DFT results

- Nb2CSi (space group P-6m2): DFT-r2SCAN K0 210 GPa
- ZrTaGe2 (space group P4/mmm): MACE-MPA-0 (machine-learned potential) cell volume per atom 18.9 A^3/atom